When the reaction Si-CH3 + H2O → Si-OH + CH4 of one molecule with one Si-CH3 bond in OSG (SiCOH) with two methyl groups per three Si atoms (modeled as Si27C18O45H54) (at a typical Si–C linkage of 1.84 Å, target Si bonded to 3 O and 1 C, leaving C to 3 H and 1 Si, with Si–C–X angles of 110°, 111° and 111°) is calculated with rev-vdW-DF2 on r2SCAN+rVV10 geometries (remark: not checked against measurements; the glass is a bond-switching model), the energy of the unreacted molecule adjacent to the bond vs. the isolated molecule and guest-free glass is -0.35 eV.
We ran HSE06 on r2SCAN geometries on a Zn atom (neighbours O at 1.95, 1.97, 2.06 and 2.10 Å; nearest metal In at 2.94 Å; 4.24 Å from the defect) at interstitial H (charge 0; as H on metal; nearest metals Zn at 1.8 Å, In at 2.3 Å, In at 2.8 Å, Zn at 3.0 Å and Ga at 3.1 Å) in amorphous In-Ga-Zn-O (In:Ga:Zn = 3:1:2) (remark: a learned potential made the glass; the structure isn't a minimum in HSE06; this form is never the stable one in HSE06) and found that its s-orbital spin population in the atom's PAW sphere is 0.002 electrons, its on-site p spin magnetisation within the PAW radius is 0.002 electrons and its n_d↑ − n_d↓ in the atom's PAW sphere is 0.002 electrons.
When the Cr_{C} defect in β-silicon carbide (charge state +1, 3 unpaired electrons, off-site Cr resembling a vacancy-interstitial pair) is calculated with HSE, the Cr–C distance for the 3 nearest C atoms among the neighbors of Cr and of its initial site is 2.12 angstrom, the k_stretch(Cr–C) for the 3 nearest C neighbouring Cr or its starting site is 6.4 eV/Å², the Cr–Si distance for the 3 nearest Si atoms among the neighbors of Cr and of its initial site is 2.19 angstrom, the k_stretch(Cr–Si) for the 3 nearest Si neighbouring Cr or its starting site is 13.9 eV/Å², the 4th shortest Cr···Si contact distance among Si atoms adjacent to Cr or to its initial position is 3.11 angstrom and the Cr–Si stretching force constant for the 4th nearest Si among the neighbors of Cr and of its initial site is -2.1 eV/Å².
We ran ωB97M-V/SMD//B3LYP-D4 on the aqueous cleavage of the Si-O bond of SiH(SiH3)2-OH (a cluster model of silicon) by HF with H3O⁺ (associative route in 1 M pre-associated etchant with 3 extra explicit solvent waters) (remark: this method missed its lab check; the change with temperature is unreliable) and found that its largest free energy barrier at 80 °C measured from the reactants or any preceding minimum is 53.0 kJ mol⁻¹ and its log10 of the pseudo-first-order Eyring rate constant per bond in s⁻¹ at 80 °C and 1 mol/L preassociated etchant is 5.0.